| Formula | System | Functional | Remark | Harm. freq. [cm⁻¹] | ν̃_harm with H replaced by ²H [cm⁻¹] |
|---|---|---|---|---|---|
| hydroxylated α-cristobalite SiO$_{2}$(101) (single silanols, 4.9 OH/nm²) | band of the Si-O stretch of O bonded to Mg and Si (one mode per cell) at the reacting site after the step O-SiMe3* + MgCp2 → O-Mg(C5H5)* + Si(C5H5)Me3 (earlier: SiMe3(NMe2) binds at O-H and loses NMe2 as HNMe2), 1.6 nm² cell | r2SCAN+rVV10 | such values missed their lab check in r2SCAN+rVV10; the product may have lower forms | 1047 | 1044 |